DFT results

[r²SCAN on r²SCAN+rVV10 geometries] (0001)-oriented β-Si3N4 with surface concentrations of 6.0 × 10¹⁴ NH2/cm² and 6.0 × 10¹⁴ NH/cm², surface N atom (bonded to 2 H and Si, and to Zr of the adsorbate; 0.2 Å above the adsorbate-free surface's top heavy atom) beside the adsorbed product of the step N-H* + Zr(NEtMe)4 → N-Zr(NEtMe)3* + HNEtMe, adsorbed at a surface density of 0.67 × 10¹⁴ per cm² (remark: the product may have lower forms): N Bader charge (ground state) = -1.62 e, Bader charge of N with the core hole (hole charge included) = -1.44 e